First-principles data

1. triclinic Ta6Ir7Ge2As5 [P1, no. 1], He interstitial: DFT (r2SCAN) (remark: in a cell of 20 atoms) binding energy of an extra helium atom to the host lattice -0.68 eV, relaxation volume of one He interstitial 2.5 Å^3
2. tetragonal ThSbSe [P4/nmm, no. 129]: DFT (r2SCAN) compression modulus 84 GPa
3. triclinic Na9Ni5Sn5O19 [P1, no. 1], neutral vacant Sn site, Sn-rich limit: r2SCAN+U formation energy E_f 1.5 eV
4. hexagonal GeSi6C7 [P6_3, no. 173]: DFT (r2SCAN) volume 11 Å^3/atom
5. tetragonal Ag2HgSnS4 [I-4, no. 82], (112) slab: r2SCAN+rVV10 surface formation energy 0.6 J m-2
6. α-SnO [P4/nmm]: HSE06+D3 total magnetic moment per atom 0.0 μ_B/atom
7. KVO3 [Cm]: DFT (r2SCAN) enthalpy of formation -2.5 eV/atom [experiment: KVO3 (orthorhombic, Pbcm): formation enthalpy = -1170 kJ/mol]
8. CaNi3Zn8 [I41/amd]: DFT (r2SCAN) enthalpy of formation -0.2 eV/atom
9. Sn3O2F2 [Cmc21], interstitial H: r2SCAN+rVV10, against HSE06's band edges formation energy of H_i⁺ at the VBM 0.96 eV
10. monoclinic SbO2F [P2_1/c, no. 14]: r2SCAN+rVV10 compression modulus 66 GPa
11. antiperovskite Sr3SbN, H interstitial: r2SCAN+rVV10, against HSE06's band edges formation energy of H_i⁺ at the VBM -0.37 eV
12. CsTa9W4GaBi4 [Pmmm]: DFT (r2SCAN) enthalpy of formation 0.0 eV/atom